| formula | symmetry | method | electron density of states mass [m_e] | effective density of conduction states at 300 K [per cm³] | distance to the next conduction band [eV] | hole mass [m_e] | hole density of states mass [m_e] | effective density of valence states at 300 K [per cm³] |
|---|---|---|---|---|---|---|---|---|
| CaCd2TeO6 | P21/c | r2SCAN | 0.30 | 4.1e+18 | 2.00 | 8.0 | 17 | 1.8e+21 |